First-principles data

Within RPBE//rev-vdW-DF2, CH₂CCH adsorbate on NiAl(100), Al-terminated (remark: the same calculation in rev-vdW-DF2 missed its lab check) is found to have a formation energy with CH₄(g) and H₂(g) as reference states of 3.13 eV. an O vacancy near the interface of HfO2/SiO2 on Si(001) (model 2) (1.6 Å into the amorphous SiO2 from interface 3, the second interface of SiO2 with HfO2, at a site bonded to 1 Hf + 2 Si, Fermi level at the VBM of Si, against O2 molecules) was studied in r2SCAN (remark: one site in one model; the defect moves or rebonds away from this site; not converged with the cell's size; not checked against measurements), where its formation energy (q = +2) equals 7.05 eV. atomic H adsorbed on Al-terminated γ-TiAl(110) precovered with 3.7 CH3CH(CH3)O per nm² (in-plane cell area 1.37 nm²) was studied in optB88-vdW//rev-vdW-DF2 (remark: the same calculation in rev-vdW-DF2 missed its lab check on clean surfaces; the search may have missed a lower arrangement of the layer), where its formation energy relative to H₂(g) equals -0.73 eV and its adsorption energy difference from the bare surface (positive if weaker) equals -0.18 eV. Within optB88-vdW//rev-vdW-DF2, C2H5 adsorbed on Ru(0001) precovered with 1.3 hfac per nm² (1.59 nm² cell, hfac: hexafluoroacetylacetonate) (remark: the same calculation in rev-vdW-DF2 missed its lab check on clean surfaces) is found to have a formation energy with CH₄(g) and H₂(g) as reference states of 0.64 eV. Within r²SCAN+rVV10//rev-vdW-DF2, Al(N(CH3)2) adsorbed on Al-terminated D023-ZrAl3(110) (remark: the same calculation in rev-vdW-DF2 missed its lab check) is found to have a reaction energy to form it from solid aluminum and gaseous CH₄, NH₃ and H₂ of 1.07 eV. Within rev-vdW-DF2, SiHI₂ adsorbed on silicon-terminated NbSi₂(101̄2) after deposition of 13.7 at./nm² of silicon (in-plane cell area 1.53 nm²) (remark: this method missed its lab check on clean surfaces; the layer has a lower arrangement that the search missed) is found to have a formation energy taking HI(g), SiH₄(g) and H₂(g) as reference states of -2.50 eV. a near-interface V_Ga for SiO₂ on polar-face GaN (depth 5.9 Å in GaN, interface 1, Ga-polar (0001) surface of GaN facing SiO₂, 4 N first neighbours, Fermi level at GaN VBM, relative to α-Ga) was studied in HSE06 (remark: one site in one model; a broken-symmetry spin state; a hybrid's energy for a metal is a doubtful reference; not checked against measurements), where its formation energy (q = +1) equals 7.11 eV. CH3CH2CH adsorbed on Ir(100) was studied in optB88-vdW//rev-vdW-DF2 (remark: the same calculation in rev-vdW-DF2 missed its lab check), where its formation energy with CH₄(g) and H₂(g) as reference states equals 1.30 eV. Within RPBE//rev-vdW-DF2, Hf(HI)NI₃* on Hf/N-terminated HfN(100) (remark: the same calculation in rev-vdW-DF2 missed its lab check) is found to have a reaction energy to form it from solid hafnium and gaseous HI, NH₃ and H₂ of -6.60 eV. Within HSE06, a Ga vacancy near the interface of Al2O3 on Ga-terminated GaAs(001) (6.1 Å into the GaAs from interface 1, the upper cation-terminated (001) face of GaAs against Al2O3, at a site bonded to 4 As, Fermi level at the VBM of GaAs, against α-Ga) (remark: one site in one model; not converged with the cell's size; a broken-symmetry spin state; a hybrid's energy for a metal is a doubtful reference; not checked against measurements) is found to have a formation energy (q = -1) of 4.32 eV. Within HSE06, interstitial-type O defect near the boundary of non-crystalline HfO₂ on non-crystalline SiO₂ (depth of 6.0 Å in amorphous HfO₂ from interface 1, 2 O neighbor(s) in charge state +2, 3 Hf neighbor(s) in charge state -2, E_F = E_VBM of a-HfO₂, referenced to molecular O₂) (remark: one site in one model; not checked against measurements) is found to have a formation energy (q = +2) of -1.85 eV, a formation energy (q = +1) of -0.50 eV and a formation energy (q = 0) of 0.92 eV. interstitial O near the interface of amorphous HfO2 on amorphous Al2O3 (0.9 Å into the amorphous Al2O3 from interface 2, bonded to 2 O at charge +2, bonded to 2 Al + 2 Hf at charge -2, Fermi level at the VBM of amorphous HfO2, against O2 molecules) was studied in HISS (remark: one site in one model; includes a wider rearrangement of the stack; the defect moves or rebonds away from this site; not converged with the cell's size; not checked against measurements), where its formation energy (q = -1) equals 3.56 eV.